DFT results

An ordered monolayer of the carboxylic acid C12H24O3 (R-COOH → RCOO* + ½ H2, R = 11-hydroxyundecyl) on bare Al(111) (3.63 molecules per nm², 1 per cell) was studied in rev-vdW-DF2 (remark: not checked against measurements; a thicker slab binds a little more weakly), where its average reaction energy per adsorbate (uncoated surface and gas as reference, negative = favourable) equals -2.70 eV and its area-normalised energy of reaction between the uncoated substrate and the vapour (negative when exothermic) equals -9.8 eV/nm².

An ordered monolayer of the phosphonic acid C10H6F17O3P (R-PO(OH)2 → RPO3H* + ½ H2, R = 1H,1H,2H,2H-perfluorodecyl) on pristine Re(0001) (2.54 molecules per nm², 1 per cell) was studied in r2SCAN+rVV10 on rev-vdW-DF2 geometries (remark: not checked against measurements), where its average reaction energy per adsorbate (uncoated surface and gas as reference, negative = favourable) equals -3.10 eV and its bare-surface work function Φ0 equals 5.17 eV.

Within BEEF-vdW on rev-vdW-DF2 geometries, an ordered monolayer of the amine C4H11N (R-NH2 → RNH2*, R = butyl) on bare RuO2(110) (5.1 molecules per nm², 2 per cell) (remark: not checked against measurements; r2SCAN+rVV10's magnetism here may be an artefact; without spin, though the layer may be magnetic) is found to have an average reaction energy per adsorbate (uncoated surface and gas as reference, negative = favourable) of -1.15 eV.

Within BEEF-vdW on rev-vdW-DF2 geometries, an ordered monolayer of the phosphonic acid C12H11O3P (R-PO(OH)2 → RPO3H* + H*, R = biphenyl-4-yl, H* on a surface anion) on uncoated AlN(10-10) substrate (2.59 molecules per nm², 2 per cell) (remark: not checked against measurements; protons moved, so the layer isn't quite the equation's product) is found to have an average reaction energy per adsorbate (uncoated surface and gas as reference, negative = favourable) of -6.59 eV.

An ordered monolayer of the phosphonic acid C18H39O3P (R-PO(OH)2 → RPO3* + H2, R = octadecyl) on pristine Co(0001) (4.76 molecules per nm², 1 per cell) was studied in r2SCAN+rVV10 on rev-vdW-DF2 geometries (remark: not checked against measurements), where its average reaction energy per adsorbate (uncoated surface and gas as reference, negative = favourable) equals -3.40 eV and its bare-surface work function Φ0 equals 5.11 eV.

An ordered monolayer of the carboxylic acid C7HF5O2 (R-COOH → RCOO* + ½ H2, R = pentafluorophenyl) on uncoated NiAl(110) substrate (3.46 molecules per nm², 2 per cell) was studied in r2SCAN+rVV10 on rev-vdW-DF2 geometries (remark: not checked against measurements), where its average reaction energy per adsorbate (uncoated surface and gas as reference, negative = favourable) equals -1.98 eV and its bare-surface work function Φ0 equals 4.88 eV.

Within optB88-vdW on rev-vdW-DF2 geometries, an ordered monolayer of the amine C10H6F17N (R-NH2 → RNH2*, R = 1H,1H,2H,2H-perfluorodecyl) on bare hexagonal La2O3(0001) (2.49 molecules per nm², 1 per cell) (remark: not checked against measurements) is found to have an average reaction energy per adsorbate (uncoated surface and gas as reference, negative = favourable) of -1.82 eV.

Within BEEF-vdW on rev-vdW-DF2 geometries, an ordered monolayer of the alcohol C18H38O (R-OH → RO* + H*, R = octadecyl, H* on a surface anion) on bare β-Ga2O3(010) (4.37 molecules per nm², 3 per cell) (remark: not checked against measurements; the uncoated surface has a lower, rebuilt form) is found to have an average reaction energy per adsorbate (uncoated surface and gas as reference, negative = favourable) of -2.57 eV.

An ordered monolayer of the phosphonic acid C8H19O3P (R-PO(OH)2 → RPO3H* + ½ H2, R = octyl) on bare WC(0001), ending in W (3.42 molecules per nm², 1 per cell) was studied in rev-vdW-DF2 (remark: not checked against measurements), where its average reaction energy per adsorbate (uncoated surface and gas as reference, negative = favourable) equals -3.18 eV, its area-normalised energy of reaction between the uncoated substrate and the vapour (negative when exothermic) equals -10.9 eV/nm² and its bare-surface work function Φ0 equals 5.12 eV.

An ordered monolayer of the phosphonic acid C6H7O3P (R-PO(OH)2 → RPO3* + H2, R = phenyl) on bare Pt(111) (4.28 molecules per nm², 2 per cell) was studied in r2SCAN+rVV10 on rev-vdW-DF2 geometries (remark: not checked against measurements), where its average reaction energy per adsorbate (uncoated surface and gas as reference, negative = favourable) equals -0.44 eV and its bare-surface work function Φ0 equals 5.84 eV.

Within rev-vdW-DF2, an ordered monolayer of the carboxylic acid C7H6O2 (R-COOH → RCOO* + ½ H2, R = phenyl) on uncoated TiC(100) substrate (4.29 molecules per nm², 2 per cell) (remark: not checked against measurements) is found to have an average reaction energy per adsorbate (uncoated surface and gas as reference, negative = favourable) of -1.36 eV, an area-normalised energy of reaction between the uncoated substrate and the vapour (negative when exothermic) of -5.8 eV/nm² and a bare-surface work function Φ0 of 4.68 eV.

Within optB88-vdW on rev-vdW-DF2 geometries, an ordered monolayer of the phosphonic acid C18H39O3P (R-PO(OH)2 → RPO3H* + ½ H2, R = octadecyl) on pristine Cu(110) (3.72 molecules per nm², 1 per cell) (remark: not checked against measurements; a thicker slab binds a little more weakly) is found to have an average reaction energy per adsorbate (uncoated surface and gas as reference, negative = favourable) of -4.04 eV.

An ordered monolayer of the phosphonic acid C11H23O3P (R-PO(OH)2 → RPO3H* + H*, R = undec-10-enyl, H* on a surface anion) on bare TiO2(110) in the rutile structure (2.61 molecules per nm², 1 per cell) was studied in r2SCAN+rVV10 on rev-vdW-DF2 geometries (remark: not checked against measurements; sensitive to the slab's thickness), where its average reaction energy per adsorbate (uncoated surface and gas as reference, negative = favourable) equals -3.68 eV.

Within BEEF-vdW on rev-vdW-DF2 geometries, an ordered monolayer of the carboxylic acid C13H23F3O2 (R-COOH → RCOO* + ½ H2, R = 12,12,12-trifluorododecyl) on pristine Ni(111) (3.21 molecules per nm², 1 per cell) (remark: not checked against measurements) is found to have an average reaction energy per adsorbate (uncoated surface and gas as reference, negative = favourable) of -1.43 eV and a bare-surface work function Φ0 of 5.28 eV.

Within r2SCAN+rVV10 on rev-vdW-DF2 geometries, an ordered monolayer of the sulfonic acid C8H18O3S (R-SO3H → RSO3* + ½ H2, R = octyl) on pristine Ta(110) (5.21 molecules per nm², 2 per cell) (remark: not checked against measurements) is found to have an average reaction energy per adsorbate (uncoated surface and gas as reference, negative = favourable) of -3.23 eV and a bare-surface work function Φ0 of 5.00 eV.

An ordered monolayer of the sulfonic acid C10H5F17O3S (R-SO3H → RSO3* + H*, R = 1H,1H,2H,2H-perfluorodecyl, H* on a surface anion) on bare α-Al2O3(1-102) (2.74 molecules per nm², 2 per cell) was studied in BEEF-vdW on rev-vdW-DF2 geometries (remark: not checked against measurements), where its average reaction energy per adsorbate (uncoated surface and gas as reference, negative = favourable) equals -3.75 eV.

Within rev-vdW-DF2, an ordered monolayer of the carboxylic acid C9H18O2 (R-COOH → RCOO* + ½ H2, R = octyl) on pristine Ir(111) (5.24 molecules per nm², 1 per cell) (remark: not checked against measurements; a thicker slab probably binds a little more strongly) is found to have an average reaction energy per adsorbate (uncoated surface and gas as reference, negative = favourable) of -1.33 eV and an area-normalised energy of reaction between the uncoated substrate and the vapour (negative when exothermic) of -7.0 eV/nm².

Within r2SCAN+rVV10 on rev-vdW-DF2 geometries, an ordered monolayer of the thiol C7H8S (R-SH → RS* + ½ H2, R = benzyl) on bare TiN(100) (4.48 molecules per nm², 2 per cell) (remark: not checked against measurements) is found to have an average reaction energy per adsorbate (uncoated surface and gas as reference, negative = favourable) of -1.67 eV and a bare-surface work function Φ0 of 2.79 eV.

Within BEEF-vdW on rev-vdW-DF2 geometries, an ordered monolayer of the thiol C10H5F17S (R-SH → RS* + H*, R = 1H,1H,2H,2H-perfluorodecyl, H* on a surface anion) on bare tetragonal SrTiO3(001), SrO-ended (3.3 molecules per nm², 1 per cell) (remark: not checked against measurements) is found to have an average reaction energy per adsorbate (uncoated surface and gas as reference, negative = favourable) of -1.98 eV.

An ordered monolayer of the alkyne C10H18 (Ge-H* + R-C≡CH → Ge-CH=CHR*, R = octyl) on Ge(111):H (1 H per topmost Ge) (3.61 molecules per nm², 1 per cell) was studied in r2SCAN+rVV10 on rev-vdW-DF2 geometries (remark: not checked against measurements), where its average reaction energy per adsorbate (uncoated surface and gas as reference, negative = favourable) equals -2.60 eV.

An ordered monolayer of the carboxylic acid C5H10O2 (R-COOH → RCOO* + ½ H2, R = butyl) on pristine Nb(110) (4.34 molecules per nm², 1 per cell) was studied in BEEF-vdW on rev-vdW-DF2 geometries (remark: not checked against measurements; a carboxylate has bent over, and binds through its carbon too), where its average reaction energy per adsorbate (uncoated surface and gas as reference, negative = favourable) equals -2.81 eV.

Within BEEF-vdW on rev-vdW-DF2 geometries, an ordered monolayer of the carboxylic acid C12H24O2 (R-COOH → RCOO* + H*, R = undecyl, H* on a surface anion) on unpassivated (10-10) face of wurtzite ZnO (3.98 molecules per nm², 2 per cell) (remark: not checked against measurements) is found to have an average reaction energy per adsorbate (uncoated surface and gas as reference, negative = favourable) of -2.59 eV.

Within BEEF-vdW on rev-vdW-DF2 geometries, an ordered monolayer of the thiol C12H10S (R-SH → RS* + H*, R = biphenyl-4-yl, H* on a surface anion) on bare SnO2(110) in the rutile structure (2.33 molecules per nm², 1 per cell) (remark: not checked against measurements; sensitive to the slab's thickness) is found to have an average reaction energy per adsorbate (uncoated surface and gas as reference, negative = favourable) of -2.14 eV.

Within BEEF-vdW on rev-vdW-DF2 geometries, an ordered monolayer of the amine C12H27N (R-NH2 → RNH2*, R = dodecyl) on bare θ-TaN(0001), ending in Ta (5.38 molecules per nm², 2 per cell) (remark: not checked against measurements; the uncoated surface has a lower, rebuilt form) is found to have an average reaction energy per adsorbate (uncoated surface and gas as reference, negative = favourable) of -1.28 eV.

An ordered monolayer of the thiol C11H24OS (R-SH → RS* + ½ H2, R = 11-hydroxyundecyl) on pristine Ag(111) (4.63 molecules per nm², 1 per cell) was studied in rev-vdW-DF2 (remark: not checked against measurements; without the metal adatoms that real thiolates bind), where its average reaction energy per adsorbate (uncoated surface and gas as reference, negative = favourable) equals -1.66 eV and its area-normalised energy of reaction between the uncoated substrate and the vapour (negative when exothermic) equals -7.7 eV/nm².

Within BEEF-vdW on rev-vdW-DF2 geometries, an ordered monolayer of the phosphonic acid C11H25O3P (R-PO(OH)2 → RPO3H* + H*, R = undecyl, H* on a surface anion) on uncoated GaN(10-10) substrate (2.43 molecules per nm², 2 per cell) (remark: not checked against measurements; protons moved, so the layer isn't quite the equation's product) is found to have an average reaction energy per adsorbate (uncoated surface and gas as reference, negative = favourable) of -5.40 eV.

An ordered monolayer of the thiol C7H8S (R-SH → RS* + ½ H2, R = benzyl) on uncoated RuAl(110) substrate (3.19 molecules per nm², 2 per cell) was studied in r2SCAN+rVV10 on rev-vdW-DF2 geometries (remark: not checked against measurements; r2SCAN+rVV10's magnetism here may be an artefact; a ring has leant over, and binds through its carbons), where its average reaction energy per adsorbate (uncoated surface and gas as reference, negative = favourable) equals -2.99 eV.

An ordered monolayer of the amine C4H11N (R-NH2 → RNH2*, R = butyl) on bare β-Mo2N(001) (5.54 molecules per nm², 1 per cell) was studied in rev-vdW-DF2 (remark: not checked against measurements; r2SCAN+rVV10's magnetism here may be an artefact; the uncoated surface has a lower, rebuilt form), where its average reaction energy per adsorbate (uncoated surface and gas as reference, negative = favourable) equals -1.31 eV and its area-normalised energy of reaction between the uncoated substrate and the vapour (negative when exothermic) equals -7.3 eV/nm².

An ordered monolayer of the sulfonic acid C4H10O3S (R-SO3H → RSO3* + ½ H2, R = butyl) on bare Rh(111) (4.6 molecules per nm², 2 per cell) was studied in BEEF-vdW on rev-vdW-DF2 geometries (remark: not checked against measurements), where its average reaction energy per adsorbate (uncoated surface and gas as reference, negative = favourable) equals -0.85 eV and its bare-surface work function Φ0 equals 5.36 eV.

An ordered monolayer of the aminosilane C22H49NSi (O-H* + R-SiMe2(NMe2) → O-SiMe2R* + HNMe2, R = octadecyl) on hydroxylated monoclinic ZrO2(-111), with 4.5 bridging OH per nm² (2.25 molecules per nm², 1 per cell) was studied in optB88-vdW on rev-vdW-DF2 geometries (remark: not checked against measurements; includes a rearrangement of the surface), where its average reaction energy per adsorbate (uncoated surface and gas as reference, negative = favourable) equals -3.04 eV.

An ordered monolayer of the aminosilane C8H21NSi (O-H* + R-SiMe2(NMe2) → O-SiMe2R* + HNMe2, R = butyl) on 4H-SiC(0001), with one OH on each top Si atom (2.44 molecules per nm², 1 per cell) was studied in optB88-vdW on rev-vdW-DF2 geometries (remark: not checked against measurements; on the hexagonally stacked one of this polytype's two terraces), where its average reaction energy per adsorbate (uncoated surface and gas as reference, negative = favourable) equals -0.62 eV.

An ordered monolayer of the carboxylic acid C9H18O2 (R-COOH → RCOO* + ½ H2, R = octyl) on bare CoSi2(111), ending in a Si-Co-Si trilayer (3.28 molecules per nm², 2 per cell) was studied in r2SCAN+rVV10 on rev-vdW-DF2 geometries (remark: not checked against measurements), where its average reaction energy per adsorbate (uncoated surface and gas as reference, negative = favourable) equals -1.69 eV and its bare-surface work function Φ0 equals 5.34 eV.